Calculated properties

Q: What does hybrid DFT (HSE06) give for Cl interstitial in amorphous In-Zn-O (In:Zn = 2:1) (at a site where it rests at charge -1 as a chloride ion, with Cl bonded to Zn at 2.38 Å, Zn at 2.39 Å, In at 2.67 Å, Fermi level at the conduction band minimum, against ½Cl2) (remark: a learned potential made the glass; not checked against measurements; one site in one model; includes a lasting rearrangement of the glass)?
A: The E_form, charge state -1 is -0.01 eV.